Computed values

[DFT (PBEsol)] Ag2InGaSe4 [I-4, #82], neutral indium antisite on the silver site (site 2 of 2), calculated in a cell of 32 atoms: mean outward shift of the defect site's first shell of neighbours = 0.085 Å, largest shift of a host atom = 0.121 Å
[PBEsol+SOC] SnGeS2Se2 [P2/m] (remark: doubtful: it includes the strain energy of another functional's geometry): formation energy = -0.27 eV/atom
[TPSS] W2SSe3 [P3m1], neutral W vacancy (next to 6 Se), 24-atom cell, from the pure elements (remark: doubtful: it includes the strain energy of another functional's geometry): formation energy = 4.71 eV
[DFT (PBE)] NiPb3P4(100) surface [I-42m, #121], 11.9 Å slab: density of states within about 0.2 eV of the Fermi level = 0.393 states/eV per atom
[PET-OMat-S+D3(BJ) (machine-learned potential)] InAlPAs [P3m1]: shear modulus (Hill average) = 31.89 GPa, Young's modulus (Hill average) = 82.64 GPa, elastic constant C11 = 110.9 GPa, elastic constant C12 = 50.22 GPa, elastic constant C13 = 36.71 GPa, elastic constant C33 = 137.8 GPa
[DFT (PBE)] MgZn2O3 [R3, #146], neutral vacancy on the oxygen sublattice (site 4 of 4), 24-atom cell, μi = μi(pure element) (remark: doubtful: it includes the strain energy of another functional's geometry): formation energy = 3.47 eV
[r2SCAN meta-GGA] La2Sc8AlInN12 [C2/m, #12]: mean distance from In to its 2 nearest neighbours = 2.203 Å, mean distance from Al to its 2 nearest neighbours = 1.964 Å
[DFT (PBE)] monoclinic InGaO3 [C2/m], (100) surface, 19.4 Å film: mean distance to the nearest neighbour = 1.928 Å, distance between the film's outermost nuclei = 17.27 Å, shortest distance between two atoms = 1.842 Å
[DFT (PBE)] wurtzite-derived MgGeN2(010) surface, 6.6 Å slab (remark: doubtful: it includes the strain energy of another functional's geometry): surface energy = 1.68 J/m2
[r2SCAN meta-GGA] GeSi4C4Sn [Cm, #8], substitutional phosphorus on the silicon site (site 1 of 4), 1/12 substitution: substitution energy = 1.70 eV
[MACE-MPA-0 (machine-learned potential)] MgAl [Pmma, #51]: highest zone-centre vibration of the computed cell = 267.1 cm⁻¹, energy of mixing from Mg and Al in the P63/mmc structure = 2.513 meV/atom
[DFT (PBE)] La2FeAlO6 [R-3], neutral Fe-on-La antisite, 40-atom cell (remark: not the ground state): mean outward shift of the defect site's first shell of neighbours = -0.397 Å, largest shift of a host atom = 0.408 Å
[DFT (PBE)] CuAu-ordered GaAlN2 [P-4m2], Ge substituting for Ga, 12.5% Ge: calculated widest gap near the Fermi level = 2.523 eV, calculated gap between filled and empty levels = 0.000 eV
[DFT (PBE)] Cu2InGaO4 [P-6m2, #187], neutral copper antisite on the indium site, calculated in a cell of 48 atoms: mean outward shift of the defect site's first shell of neighbours = -0.098 Å, largest shift of a host atom = 0.108 Å
[DFT (PBEsol)] TiNb2N3(010) surface [Cmcm, #63], 7.6 Å slab: calculated band gap = 0.00 eV
[DFT (PBE)] In4BrCl3 [Cm, #8]: formation energy = -0.83 eV/atom